Calculated properties

With Boltzmann equation in r²SCAN, with Be's mass set to 65.4, we obtain for Cu2BeSiTe4 [I-42m, tetragonal] (temperature: 300, mass of: Be, mass: 65.4) a directionally averaged κ_L at 300 K from the r2SCAN phonon BTE with one element's mass altered of 11.08 W/(m·K), a largest eigenvalue of κ_lat (r2SCAN, phonon BTE, T = 300 K, one element's mass altered) of 12.11 W/(m·K), a minimum over directions of the lattice thermal conductivity κ_l at 300 K from r2SCAN Boltzmann transport with mass substitution on one element of 9.02 W/(m·K), a r2SCAN-BTE phonon thermal conductivity anisotropy factor (highest/lowest direction) at 300 K after changing the atomic mass of one element of 1.34, an isotopically pure average lattice thermal conductivity at 300 K (r2SCAN, BTE, one element's mass changed) of 11.42 W/(m·K) and a r²SCAN BTE mode-averaged phonon linewidth normalized by frequency at 300 K with mass substitution on one element of 0.79 %.

Calculations on Cu2BeSnTe4 [I-4] (temperature: 300, mass of: Be, mass: 65.4) with Boltzmann equation in r²SCAN+rVV10, with Be's mass set to 65.4 yield a directionally averaged κ_L at 300 K from the r2SCAN phonon BTE with one element's mass altered of 9.23 W/(m·K), a largest eigenvalue of κ_lat (r2SCAN, phonon BTE, T = 300 K, one element's mass altered) of 9.65 W/(m·K), a minimum over directions of the lattice thermal conductivity κ_l at 300 K from r2SCAN Boltzmann transport with mass substitution on one element of 8.41 W/(m·K), a r2SCAN-BTE phonon thermal conductivity anisotropy factor (highest/lowest direction) at 300 K after changing the atomic mass of one element of 1.15, an isotopically pure average lattice thermal conductivity at 300 K (r2SCAN, BTE, one element's mass changed) of 9.43 W/(m·K) and a r²SCAN BTE mode-averaged phonon linewidth normalized by frequency at 300 K with mass substitution on one element of 0.98 %.

Calculations on pyrite-type MgSe2 [Pa-3, cubic] (temperature: 300, mass of: Mg, mass: 60.0) with Boltzmann equation in r²SCAN, with Mg's mass set to 60 yield a directionally averaged κ_L at 300 K from the r2SCAN phonon BTE with one element's mass altered of 4.60 W/(m·K), a largest eigenvalue of κ_lat (r2SCAN, phonon BTE, T = 300 K, one element's mass altered) of 4.60 W/(m·K), a minimum over directions of the lattice thermal conductivity κ_l at 300 K from r2SCAN Boltzmann transport with mass substitution on one element of 4.60 W/(m·K), a r2SCAN-BTE phonon thermal conductivity anisotropy factor (highest/lowest direction) at 300 K after changing the atomic mass of one element of 1.00, an isotopically pure average lattice thermal conductivity at 300 K (r2SCAN, BTE, one element's mass changed) of 4.75 W/(m·K) and a r²SCAN BTE mode-averaged phonon linewidth normalized by frequency at 300 K with mass substitution on one element of 1.78 %.

Calculations on aluminum tin telluride (Al2SnTe) [I-42d, tetragonal] (temperature: 300, mass of: Al, mass: 69.7) with Boltzmann equation in r²SCAN, with Al's mass set to 69.7 yield a directionally averaged κ_L at 300 K from the r2SCAN phonon BTE with one element's mass altered of 11.93 W/(m·K), a largest eigenvalue of κ_lat (r2SCAN, phonon BTE, T = 300 K, one element's mass altered) of 12.36 W/(m·K), a minimum over directions of the lattice thermal conductivity κ_l at 300 K from r2SCAN Boltzmann transport with mass substitution on one element of 11.06 W/(m·K), a r2SCAN-BTE phonon thermal conductivity anisotropy factor (highest/lowest direction) at 300 K after changing the atomic mass of one element of 1.12, an isotopically pure average lattice thermal conductivity at 300 K (r2SCAN, BTE, one element's mass changed) of 12.15 W/(m·K) and a r²SCAN BTE mode-averaged phonon linewidth normalized by frequency at 300 K with mass substitution on one element of 0.79 %.

Calculations on silver gold oxide (AgAuO2) [P21/c, monoclinic] (temperature: 300, mass of: O, mass: 64.0) with Boltzmann equation in r²SCAN, with O's mass set to 64 yield a directionally averaged κ_L at 300 K from the r2SCAN phonon BTE with one element's mass altered of 4.73 W/(m·K), a largest eigenvalue of κ_lat (r2SCAN, phonon BTE, T = 300 K, one element's mass altered) of 5.61 W/(m·K), a minimum over directions of the lattice thermal conductivity κ_l at 300 K from r2SCAN Boltzmann transport with mass substitution on one element of 3.91 W/(m·K), a r2SCAN-BTE phonon thermal conductivity anisotropy factor (highest/lowest direction) at 300 K after changing the atomic mass of one element of 1.44, an isotopically pure average lattice thermal conductivity at 300 K (r2SCAN, BTE, one element's mass changed) of 4.74 W/(m·K) and a r²SCAN BTE mode-averaged phonon linewidth normalized by frequency at 300 K with mass substitution on one element of 1.50 %.

Calculations on Pt2Sc2O7 [Fd-3m] (temperature: 300, mass of: Sc, mass: 124.0) with Boltzmann equation in r²SCAN, with Sc's mass set to 124 yield a directionally averaged κ_L at 300 K from the r2SCAN phonon BTE with one element's mass altered of 11.21 W/(m·K), a largest eigenvalue of κ_lat (r2SCAN, phonon BTE, T = 300 K, one element's mass altered) of 11.21 W/(m·K), a minimum over directions of the lattice thermal conductivity κ_l at 300 K from r2SCAN Boltzmann transport with mass substitution on one element of 11.21 W/(m·K), a r2SCAN-BTE phonon thermal conductivity anisotropy factor (highest/lowest direction) at 300 K after changing the atomic mass of one element of 1.00, an isotopically pure average lattice thermal conductivity at 300 K (r2SCAN, BTE, one element's mass changed) of 11.23 W/(m·K) and a r²SCAN BTE mode-averaged phonon linewidth normalized by frequency at 300 K with mass substitution on one element of 1.80 %.

Calculations on calcium cobalt oxide (CaCo2O4) [Pnma, orthorhombic] (temperature: 300, mass of: Co, mass: 102.9) with Boltzmann equation in r²SCAN, with Co's mass set to 102.9 yield a directionally averaged κ_L at 300 K from the r2SCAN phonon BTE with one element's mass altered of 30.07 W/(m·K), a largest eigenvalue of κ_lat (r2SCAN, phonon BTE, T = 300 K, one element's mass altered) of 54.27 W/(m·K), a minimum over directions of the lattice thermal conductivity κ_l at 300 K from r2SCAN Boltzmann transport with mass substitution on one element of 17.45 W/(m·K), a r2SCAN-BTE phonon thermal conductivity anisotropy factor (highest/lowest direction) at 300 K after changing the atomic mass of one element of 3.11, an isotopically pure average lattice thermal conductivity at 300 K (r2SCAN, BTE, one element's mass changed) of 30.43 W/(m·K) and a r²SCAN BTE mode-averaged phonon linewidth normalized by frequency at 300 K with mass substitution on one element of 0.64 %.

Calculations on CuGaGeTe4 [I-4, tetragonal] (temperature: 300, mass of: Te, mass: 32.1) with Boltzmann equation in r²SCAN+rVV10, with Te's mass set to 32.1 yield a directionally averaged κ_L at 300 K from the r2SCAN phonon BTE with one element's mass altered of 6.81 W/(m·K), a largest eigenvalue of κ_lat (r2SCAN, phonon BTE, T = 300 K, one element's mass altered) of 6.91 W/(m·K), a minimum over directions of the lattice thermal conductivity κ_l at 300 K from r2SCAN Boltzmann transport with mass substitution on one element of 6.62 W/(m·K), a r2SCAN-BTE phonon thermal conductivity anisotropy factor (highest/lowest direction) at 300 K after changing the atomic mass of one element of 1.04, an isotopically pure average lattice thermal conductivity at 300 K (r2SCAN, BTE, one element's mass changed) of 7.03 W/(m·K) and a r²SCAN BTE mode-averaged phonon linewidth normalized by frequency at 300 K with mass substitution on one element of 1.02 %.

Calculations on indium tantalum oxide (InTa3O9) [P21/m, monoclinic] (temperature: 300, mass of: In, mass: 45.0) with Boltzmann equation in r²SCAN, with In's mass set to 45 yield a directionally averaged κ_L at 300 K from the r2SCAN phonon BTE with one element's mass altered of 3.16 W/(m·K), a largest eigenvalue of κ_lat (r2SCAN, phonon BTE, T = 300 K, one element's mass altered) of 4.72 W/(m·K), a minimum over directions of the lattice thermal conductivity κ_l at 300 K from r2SCAN Boltzmann transport with mass substitution on one element of 2.07 W/(m·K), a r2SCAN-BTE phonon thermal conductivity anisotropy factor (highest/lowest direction) at 300 K after changing the atomic mass of one element of 2.28, an isotopically pure average lattice thermal conductivity at 300 K (r2SCAN, BTE, one element's mass changed) of 3.16 W/(m·K) and a r²SCAN BTE mode-averaged phonon linewidth normalized by frequency at 300 K with mass substitution on one element of 3.91 %.

Calculations on magnesium mercury telluride (MgHgTe2) [I-42d, tetragonal] (temperature: 300, mass of: Mg, mass: 200.6) with Boltzmann equation in r²SCAN, with Mg's mass set to 200.6 yield a directionally averaged κ_L at 300 K from the r2SCAN phonon BTE with one element's mass altered of 1.14 W/(m·K), a largest eigenvalue of κ_lat (r2SCAN, phonon BTE, T = 300 K, one element's mass altered) of 1.17 W/(m·K), a minimum over directions of the lattice thermal conductivity κ_l at 300 K from r2SCAN Boltzmann transport with mass substitution on one element of 1.13 W/(m·K), a r2SCAN-BTE phonon thermal conductivity anisotropy factor (highest/lowest direction) at 300 K after changing the atomic mass of one element of 1.04, an isotopically pure average lattice thermal conductivity at 300 K (r2SCAN, BTE, one element's mass changed) of 1.15 W/(m·K) and a r²SCAN BTE mode-averaged phonon linewidth normalized by frequency at 300 K with mass substitution on one element of 3.64 %.

Calculations on Ba3As2P [P-62m, hexagonal] (temperature: 300, mass of: P, mass: 300.0) with Boltzmann equation in r²SCAN, with P's mass set to 300 yield a directionally averaged κ_L at 300 K from the r2SCAN phonon BTE with one element's mass altered of 1.37 W/(m·K), a largest eigenvalue of κ_lat (r2SCAN, phonon BTE, T = 300 K, one element's mass altered) of 1.45 W/(m·K), a minimum over directions of the lattice thermal conductivity κ_l at 300 K from r2SCAN Boltzmann transport with mass substitution on one element of 1.33 W/(m·K), a r2SCAN-BTE phonon thermal conductivity anisotropy factor (highest/lowest direction) at 300 K after changing the atomic mass of one element of 1.09, an isotopically pure average lattice thermal conductivity at 300 K (r2SCAN, BTE, one element's mass changed) of 1.37 W/(m·K) and a r²SCAN BTE mode-averaged phonon linewidth normalized by frequency at 300 K with mass substitution on one element of 2.28 %.

Calculations on Zn2Te3O8 [C2/c] (temperature: 300, mass of: Zn, mass: 24.3) with Boltzmann equation in r²SCAN, with Zn's mass set to 24.3 yield a directionally averaged κ_L at 300 K from the r2SCAN phonon BTE with one element's mass altered of 2.06 W/(m·K), a largest eigenvalue of κ_lat (r2SCAN, phonon BTE, T = 300 K, one element's mass altered) of 2.55 W/(m·K), a minimum over directions of the lattice thermal conductivity κ_l at 300 K from r2SCAN Boltzmann transport with mass substitution on one element of 1.80 W/(m·K), a r2SCAN-BTE phonon thermal conductivity anisotropy factor (highest/lowest direction) at 300 K after changing the atomic mass of one element of 1.42, an isotopically pure average lattice thermal conductivity at 300 K (r2SCAN, BTE, one element's mass changed) of 2.07 W/(m·K) and a r²SCAN BTE mode-averaged phonon linewidth normalized by frequency at 300 K with mass substitution on one element of 3.73 %.

With Boltzmann equation in r²SCAN+rVV10, with Se's mass set to 32.1, we obtain for Mo2SeS3 [P3m1, trigonal] (temperature: 300, mass of: Se, mass: 32.1) a directionally averaged κ_L at 300 K from the r2SCAN phonon BTE with one element's mass altered of 63.23 W/(m·K), a largest eigenvalue of κ_lat (r2SCAN, phonon BTE, T = 300 K, one element's mass altered) of 93.20 W/(m·K), a minimum over directions of the lattice thermal conductivity κ_l at 300 K from r2SCAN Boltzmann transport with mass substitution on one element of 3.29 W/(m·K), a r2SCAN-BTE phonon thermal conductivity anisotropy factor (highest/lowest direction) at 300 K after changing the atomic mass of one element of 28.32, an isotopically pure average lattice thermal conductivity at 300 K (r2SCAN, BTE, one element's mass changed) of 75.62 W/(m·K) and a r²SCAN BTE mode-averaged phonon linewidth normalized by frequency at 300 K with mass substitution on one element of 0.20 %.

Calculations on Cu2GeTeS2 [Imm2, orthorhombic] (temperature: 300, mass of: Ge, mass: 28.1) with Boltzmann equation in r²SCAN, with Ge's mass set to 28.1 yield a directionally averaged κ_L at 300 K from the r2SCAN phonon BTE with one element's mass altered of 5.72 W/(m·K), a largest eigenvalue of κ_lat (r2SCAN, phonon BTE, T = 300 K, one element's mass altered) of 7.21 W/(m·K), a minimum over directions of the lattice thermal conductivity κ_l at 300 K from r2SCAN Boltzmann transport with mass substitution on one element of 4.91 W/(m·K), a r2SCAN-BTE phonon thermal conductivity anisotropy factor (highest/lowest direction) at 300 K after changing the atomic mass of one element of 1.47, an isotopically pure average lattice thermal conductivity at 300 K (r2SCAN, BTE, one element's mass changed) of 5.83 W/(m·K) and a r²SCAN BTE mode-averaged phonon linewidth normalized by frequency at 300 K with mass substitution on one element of 3.22 %.

Calculations on ZrPtSn [F-43m] (temperature: 300, mass of: Pt, mass: 105.0) with Boltzmann equation in r²SCAN, with Pt's mass set to 105 yield a directionally averaged κ_L at 300 K from the r2SCAN phonon BTE with one element's mass altered of 18.25 W/(m·K), a largest eigenvalue of κ_lat (r2SCAN, phonon BTE, T = 300 K, one element's mass altered) of 18.25 W/(m·K), a minimum over directions of the lattice thermal conductivity κ_l at 300 K from r2SCAN Boltzmann transport with mass substitution on one element of 18.25 W/(m·K), a r2SCAN-BTE phonon thermal conductivity anisotropy factor (highest/lowest direction) at 300 K after changing the atomic mass of one element of 1.00, an isotopically pure average lattice thermal conductivity at 300 K (r2SCAN, BTE, one element's mass changed) of 19.34 W/(m·K) and a r²SCAN BTE mode-averaged phonon linewidth normalized by frequency at 300 K with mass substitution on one element of 0.41 %.

Calculations on Mg2AsN3 [Cmc21, orthorhombic] (temperature: 300, mass of: As, mass: 31.0) with Boltzmann equation in r²SCAN, with As's mass set to 31 yield a directionally averaged κ_L at 300 K from the r2SCAN phonon BTE with one element's mass altered of 47.59 W/(m·K), a largest eigenvalue of κ_lat (r2SCAN, phonon BTE, T = 300 K, one element's mass altered) of 53.92 W/(m·K), a minimum over directions of the lattice thermal conductivity κ_l at 300 K from r2SCAN Boltzmann transport with mass substitution on one element of 41.22 W/(m·K), a r2SCAN-BTE phonon thermal conductivity anisotropy factor (highest/lowest direction) at 300 K after changing the atomic mass of one element of 1.31, an isotopically pure average lattice thermal conductivity at 300 K (r2SCAN, BTE, one element's mass changed) of 49.92 W/(m·K) and a r²SCAN BTE mode-averaged phonon linewidth normalized by frequency at 300 K with mass substitution on one element of 0.57 %.

Calculations on silver tantalum oxide (AgTa3O8) [P21/c, monoclinic] (temperature: 300, mass of: Ag, mass: 23.0) with Boltzmann equation in r²SCAN, with Ag's mass set to 23 yield a directionally averaged κ_L at 300 K from the r2SCAN phonon BTE with one element's mass altered of 2.74 W/(m·K), a largest eigenvalue of κ_lat (r2SCAN, phonon BTE, T = 300 K, one element's mass altered) of 3.87 W/(m·K), a minimum over directions of the lattice thermal conductivity κ_l at 300 K from r2SCAN Boltzmann transport with mass substitution on one element of 1.88 W/(m·K), a r2SCAN-BTE phonon thermal conductivity anisotropy factor (highest/lowest direction) at 300 K after changing the atomic mass of one element of 2.06, an isotopically pure average lattice thermal conductivity at 300 K (r2SCAN, BTE, one element's mass changed) of 2.74 W/(m·K) and a r²SCAN BTE mode-averaged phonon linewidth normalized by frequency at 300 K with mass substitution on one element of 2.49 %.

Calculations on potassium lanthanum telluride (KLaTe2) [R-3m, rhombohedral] (temperature: 300, mass of: K, mass: 85.5) with Boltzmann equation in r²SCAN, with K's mass set to 85.5 yield a directionally averaged κ_L at 300 K from the r2SCAN phonon BTE with one element's mass altered of 2.16 W/(m·K), a largest eigenvalue of κ_lat (r2SCAN, phonon BTE, T = 300 K, one element's mass altered) of 2.58 W/(m·K), a minimum over directions of the lattice thermal conductivity κ_l at 300 K from r2SCAN Boltzmann transport with mass substitution on one element of 1.32 W/(m·K), a r2SCAN-BTE phonon thermal conductivity anisotropy factor (highest/lowest direction) at 300 K after changing the atomic mass of one element of 1.95, an isotopically pure average lattice thermal conductivity at 300 K (r2SCAN, BTE, one element's mass changed) of 2.18 W/(m·K) and a r²SCAN BTE mode-averaged phonon linewidth normalized by frequency at 300 K with mass substitution on one element of 1.64 %.

Calculations on CaBi2Te4 [R-3m] (temperature: 300, mass of: Ca, mass: 24.3) with Boltzmann equation in r²SCAN+rVV10, with Ca's mass set to 24.3 yield a directionally averaged κ_L at 300 K from the r2SCAN phonon BTE with one element's mass altered of 2.12 W/(m·K), a largest eigenvalue of κ_lat (r2SCAN, phonon BTE, T = 300 K, one element's mass altered) of 2.76 W/(m·K), a minimum over directions of the lattice thermal conductivity κ_l at 300 K from r2SCAN Boltzmann transport with mass substitution on one element of 0.85 W/(m·K), a r2SCAN-BTE phonon thermal conductivity anisotropy factor (highest/lowest direction) at 300 K after changing the atomic mass of one element of 3.23, an isotopically pure average lattice thermal conductivity at 300 K (r2SCAN, BTE, one element's mass changed) of 2.14 W/(m·K) and a r²SCAN BTE mode-averaged phonon linewidth normalized by frequency at 300 K with mass substitution on one element of 1.74 %.

Calculations on ZnGeAsP [Cc] (temperature: 300, mass of: P, mass: 74.9) with Boltzmann equation in r²SCAN, with P's mass set to 74.9 yield a directionally averaged κ_L at 300 K from the r2SCAN phonon BTE with one element's mass altered of 22.25 W/(m·K), a largest eigenvalue of κ_lat (r2SCAN, phonon BTE, T = 300 K, one element's mass altered) of 23.07 W/(m·K), a minimum over directions of the lattice thermal conductivity κ_l at 300 K from r2SCAN Boltzmann transport with mass substitution on one element of 21.49 W/(m·K), a r2SCAN-BTE phonon thermal conductivity anisotropy factor (highest/lowest direction) at 300 K after changing the atomic mass of one element of 1.07, an isotopically pure average lattice thermal conductivity at 300 K (r2SCAN, BTE, one element's mass changed) of 23.04 W/(m·K) and a r²SCAN BTE mode-averaged phonon linewidth normalized by frequency at 300 K with mass substitution on one element of 0.56 %.

Calculations on Mg2ZnTe3 [Cc] (temperature: 300, mass of: Zn, mass: 24.3) with Boltzmann equation in r²SCAN+rVV10, with Zn's mass set to 24.3 yield a directionally averaged κ_L at 300 K from the r2SCAN phonon BTE with one element's mass altered of 10.53 W/(m·K), a largest eigenvalue of κ_lat (r2SCAN, phonon BTE, T = 300 K, one element's mass altered) of 11.36 W/(m·K), a minimum over directions of the lattice thermal conductivity κ_l at 300 K from r2SCAN Boltzmann transport with mass substitution on one element of 9.64 W/(m·K), a r2SCAN-BTE phonon thermal conductivity anisotropy factor (highest/lowest direction) at 300 K after changing the atomic mass of one element of 1.18, an isotopically pure average lattice thermal conductivity at 300 K (r2SCAN, BTE, one element's mass changed) of 10.90 W/(m·K) and a r²SCAN BTE mode-averaged phonon linewidth normalized by frequency at 300 K with mass substitution on one element of 0.86 %.

Calculations on K2Zn3SiAs4 [C222, orthorhombic] (temperature: 300, grain: 50, mass of: K, mass: 4.0) with Boltzmann equation in r²SCAN, with K's mass set to 4 yield a directionally averaged κ_L at 300 K from the r2SCAN phonon BTE with one element's mass altered of 2.16 W/(m·K), a largest eigenvalue of κ_lat (r2SCAN, phonon BTE, T = 300 K, one element's mass altered) of 2.74 W/(m·K), a minimum over directions of the lattice thermal conductivity κ_l at 300 K from r2SCAN Boltzmann transport with mass substitution on one element of 1.02 W/(m·K), a r2SCAN-BTE phonon thermal conductivity anisotropy factor (highest/lowest direction) at 300 K after changing the atomic mass of one element of 2.69, an isotopically pure average lattice thermal conductivity at 300 K (r2SCAN, BTE, one element's mass changed) of 2.16 W/(m·K) and a r²SCAN BTE mode-averaged phonon linewidth normalized by frequency at 300 K with mass substitution on one element of 4.46 %.

With Boltzmann equation in r²SCAN, with Ge's mass set to 118.7, we obtain for Ca3Ge2O7 [Cmc21, orthorhombic] (temperature: 300, grain: 20, mass of: Ge, mass: 118.7) a directionally averaged κ_L at 300 K from the r2SCAN phonon BTE with one element's mass altered of 4.91 W/(m·K), a largest eigenvalue of κ_lat (r2SCAN, phonon BTE, T = 300 K, one element's mass altered) of 5.34 W/(m·K), a minimum over directions of the lattice thermal conductivity κ_l at 300 K from r2SCAN Boltzmann transport with mass substitution on one element of 4.35 W/(m·K), a r2SCAN-BTE phonon thermal conductivity anisotropy factor (highest/lowest direction) at 300 K after changing the atomic mass of one element of 1.23, an isotopically pure average lattice thermal conductivity at 300 K (r2SCAN, BTE, one element's mass changed) of 4.94 W/(m·K) and a r²SCAN BTE mode-averaged phonon linewidth normalized by frequency at 300 K with mass substitution on one element of 2.81 %.

Calculations on Y2SiS [I41/amd, tetragonal] (temperature: 300, mass of: S, mass: 79.0) with Boltzmann equation in r²SCAN, with S's mass set to 79 (remark: without scattering by electrons; metallic, and in good metals electrons carry most of the heat; the lattice part leaves out scattering by electrons, so may be too high) yield a directionally averaged κ_L at 300 K from the r2SCAN phonon BTE with one element's mass altered of 20.58 W/(m·K), a largest eigenvalue of κ_lat (r2SCAN, phonon BTE, T = 300 K, one element's mass altered) of 21.24 W/(m·K), a minimum over directions of the lattice thermal conductivity κ_l at 300 K from r2SCAN Boltzmann transport with mass substitution on one element of 19.26 W/(m·K), a r2SCAN-BTE phonon thermal conductivity anisotropy factor (highest/lowest direction) at 300 K after changing the atomic mass of one element of 1.10, an isotopically pure average lattice thermal conductivity at 300 K (r2SCAN, BTE, one element's mass changed) of 20.84 W/(m·K) and a lattice thermal conductivity along the a axis at 300 K from the Boltzmann transport equation in r2SCAN with the atomic mass of one element changed of 21.24 W/(m·K).

With Boltzmann equation in r²SCAN+rVV10, with Mg's mass set to 112.4, we obtain for magnesium beryllium telluride (MgBeTe2) [I-42d, tetragonal] (temperature: 300, mass of: Mg, mass: 112.4) a directionally averaged κ_L at 300 K from the r2SCAN phonon BTE with one element's mass altered of 7.34 W/(m·K), a largest eigenvalue of κ_lat (r2SCAN, phonon BTE, T = 300 K, one element's mass altered) of 7.76 W/(m·K), a minimum over directions of the lattice thermal conductivity κ_l at 300 K from r2SCAN Boltzmann transport with mass substitution on one element of 6.49 W/(m·K), a r2SCAN-BTE phonon thermal conductivity anisotropy factor (highest/lowest direction) at 300 K after changing the atomic mass of one element of 1.19, an isotopically pure average lattice thermal conductivity at 300 K (r2SCAN, BTE, one element's mass changed) of 7.70 W/(m·K) and a r²SCAN BTE mode-averaged phonon linewidth normalized by frequency at 300 K with mass substitution on one element of 0.67 %.

With Boltzmann equation in r²SCAN, with Sn's mass set to 72.6, we obtain for lead tin oxide (Pb3SnO8) [Immm, orthorhombic] (temperature: 300, mass of: Sn, mass: 72.6) (remark: without scattering by electrons) a directionally averaged κ_L at 300 K from the r2SCAN phonon BTE with one element's mass altered of 12.61 W/(m·K), a largest eigenvalue of κ_lat (r2SCAN, phonon BTE, T = 300 K, one element's mass altered) of 14.36 W/(m·K), a minimum over directions of the lattice thermal conductivity κ_l at 300 K from r2SCAN Boltzmann transport with mass substitution on one element of 10.76 W/(m·K), a r2SCAN-BTE phonon thermal conductivity anisotropy factor (highest/lowest direction) at 300 K after changing the atomic mass of one element of 1.33, an isotopically pure average lattice thermal conductivity at 300 K (r2SCAN, BTE, one element's mass changed) of 12.65 W/(m·K) and a lattice thermal conductivity along the a axis at 300 K from the Boltzmann transport equation in r2SCAN with the atomic mass of one element changed of 14.36 W/(m·K).

With Boltzmann equation in r²SCAN, with Cd's mass set to 65.4, we obtain for CdZnTeSe [R3m, rhombohedral] (temperature: 300, mass of: Cd, mass: 65.4) a directionally averaged κ_L at 300 K from the r2SCAN phonon BTE with one element's mass altered of 8.27 W/(m·K), a largest eigenvalue of κ_lat (r2SCAN, phonon BTE, T = 300 K, one element's mass altered) of 8.68 W/(m·K), a minimum over directions of the lattice thermal conductivity κ_l at 300 K from r2SCAN Boltzmann transport with mass substitution on one element of 7.43 W/(m·K), a r2SCAN-BTE phonon thermal conductivity anisotropy factor (highest/lowest direction) at 300 K after changing the atomic mass of one element of 1.17, an isotopically pure average lattice thermal conductivity at 300 K (r2SCAN, BTE, one element's mass changed) of 8.44 W/(m·K) and a r²SCAN BTE mode-averaged phonon linewidth normalized by frequency at 300 K with mass substitution on one element of 1.38 %.

Calculations on potassium lanthanum selenide (KLaSe2) [R-3m, rhombohedral] (temperature: 300, mass of: K, mass: 132.9) with Boltzmann equation in r²SCAN, with K's mass set to 132.9 yield a directionally averaged κ_L at 300 K from the r2SCAN phonon BTE with one element's mass altered of 2.25 W/(m·K), a largest eigenvalue of κ_lat (r2SCAN, phonon BTE, T = 300 K, one element's mass altered) of 2.68 W/(m·K), a minimum over directions of the lattice thermal conductivity κ_l at 300 K from r2SCAN Boltzmann transport with mass substitution on one element of 1.37 W/(m·K), a r2SCAN-BTE phonon thermal conductivity anisotropy factor (highest/lowest direction) at 300 K after changing the atomic mass of one element of 1.96, an isotopically pure average lattice thermal conductivity at 300 K (r2SCAN, BTE, one element's mass changed) of 2.27 W/(m·K) and a r²SCAN BTE mode-averaged phonon linewidth normalized by frequency at 300 K with mass substitution on one element of 2.04 %.

With Boltzmann equation in r²SCAN, with C's mass set to 48, we obtain for hafnium platinum carbide (Hf6PtC4) [Cmcm, orthorhombic] (temperature: 300, mass of: C, mass: 48.0) (remark: without scattering by electrons; metallic, and in good metals electrons carry most of the heat; the lattice part leaves out scattering by electrons, so may be too high) a directionally averaged κ_L at 300 K from the r2SCAN phonon BTE with one element's mass altered of 10.53 W/(m·K), a largest eigenvalue of κ_lat (r2SCAN, phonon BTE, T = 300 K, one element's mass altered) of 13.75 W/(m·K), a minimum over directions of the lattice thermal conductivity κ_l at 300 K from r2SCAN Boltzmann transport with mass substitution on one element of 7.06 W/(m·K), a r2SCAN-BTE phonon thermal conductivity anisotropy factor (highest/lowest direction) at 300 K after changing the atomic mass of one element of 1.95, an isotopically pure average lattice thermal conductivity at 300 K (r2SCAN, BTE, one element's mass changed) of 10.64 W/(m·K) and a lattice thermal conductivity along the a axis at 300 K from the Boltzmann transport equation in r2SCAN with the atomic mass of one element changed of 13.75 W/(m·K).

With Boltzmann equation in r²SCAN, with Hg's mass set to 112.4, we obtain for Cu2HgSnSeS3 [Cm, monoclinic] (temperature: 300, mass of: Hg, mass: 112.4) (remark: without scattering by electrons) a directionally averaged κ_L at 300 K from the r2SCAN phonon BTE with one element's mass altered of 2.53 W/(m·K), a largest eigenvalue of κ_lat (r2SCAN, phonon BTE, T = 300 K, one element's mass altered) of 2.79 W/(m·K), a minimum over directions of the lattice thermal conductivity κ_l at 300 K from r2SCAN Boltzmann transport with mass substitution on one element of 2.08 W/(m·K), a r2SCAN-BTE phonon thermal conductivity anisotropy factor (highest/lowest direction) at 300 K after changing the atomic mass of one element of 1.34, an isotopically pure average lattice thermal conductivity at 300 K (r2SCAN, BTE, one element's mass changed) of 2.55 W/(m·K) and a lattice thermal conductivity along the a axis at 300 K from the Boltzmann transport equation in r2SCAN with the atomic mass of one element changed of 2.73 W/(m·K).

Calculations on MgGa2SiN4 [I-42m, tetragonal] (temperature: 300, grain: 20, mass of: Ga, mass: 26.0) with Boltzmann equation in r²SCAN, with Ga's mass set to 26 yield a directionally averaged κ_L at 300 K from the r2SCAN phonon BTE with one element's mass altered of 111.91 W/(m·K), a largest eigenvalue of κ_lat (r2SCAN, phonon BTE, T = 300 K, one element's mass altered) of 113.56 W/(m·K), a minimum over directions of the lattice thermal conductivity κ_l at 300 K from r2SCAN Boltzmann transport with mass substitution on one element of 108.61 W/(m·K), a r2SCAN-BTE phonon thermal conductivity anisotropy factor (highest/lowest direction) at 300 K after changing the atomic mass of one element of 1.05, an isotopically pure average lattice thermal conductivity at 300 K (r2SCAN, BTE, one element's mass changed) of 119.96 W/(m·K) and a r²SCAN BTE mode-averaged phonon linewidth normalized by frequency at 300 K with mass substitution on one element of 0.27 %.

Calculations on MgSiAsP [I212121, orthorhombic] (temperature: 300, mass of: Mg, mass: 112.4) with Boltzmann equation in r²SCAN, with Mg's mass set to 112.4 yield a directionally averaged κ_L at 300 K from the r2SCAN phonon BTE with one element's mass altered of 10.75 W/(m·K), a largest eigenvalue of κ_lat (r2SCAN, phonon BTE, T = 300 K, one element's mass altered) of 11.13 W/(m·K), a minimum over directions of the lattice thermal conductivity κ_l at 300 K from r2SCAN Boltzmann transport with mass substitution on one element of 10.10 W/(m·K), a r2SCAN-BTE phonon thermal conductivity anisotropy factor (highest/lowest direction) at 300 K after changing the atomic mass of one element of 1.10, an isotopically pure average lattice thermal conductivity at 300 K (r2SCAN, BTE, one element's mass changed) of 11.34 W/(m·K) and a r²SCAN BTE mode-averaged phonon linewidth normalized by frequency at 300 K with mass substitution on one element of 0.79 %.